First-principles data

vdW-DF2 predicts that SiH3(NMe2) adsorbed on W(110), with half a layer of O in threefold hollows (2×1) (coverage 0.88 per nm², reacted: split into SiC2H8N (on O) and H (on W), 1 Si-H bond opened) (remark: not checked against measurements; other products may be lower) has a reactive adsorption energy from the gas (negative if exothermic) of -1.29 eV.

RPBE//r2SCAN+rVV10 gives the reaction O-H* + MoCl5 → O-MoCl4* + HCl on TiN(111) covered by a complete O layer continuing the N sublattice, with H on one third of the O atoms (in-plane cell area 0.93 nm²) (remark: r2SCAN+rVV10 missed its lab check on barriers; the saddle may be that of another motion) a transition-state energy (relative to the separated reactants) of 0.00 eV.

rev-vdW-DF2 predicts that Ru(Me-amd) adsorbed on Ru(0001) (Me-amd: N,N'-dimethylacetamidinate) has a shortest bond from adsorbate Ru to surface Ru of 2.33 Å, a shortest bond from adsorbate N to surface Ru of 2.12 Å, a Ru-N bond length within the adsorbate of 2.10 Å, a longest C-N bond length within the adsorbate of 1.48 Å and a C-C bond length within the adsorbate of 1.51 Å.

LC-ωPBE-D3(BJ)/SMD//B3LYP-D4 with no outer waters and a literature proton hydration energy predicts that the half-reaction [NiCl2(H2O)4]⁺(aq) + e⁻ → [NiCl2(H2O)4](aq) (remark: the same calculation in ωB97M-V/SMD missed its lab check; the method's mean absolute error on like measurements is 0.44 V; spin-contaminated) has a standard reduction potential vs SHE of 2.19 V.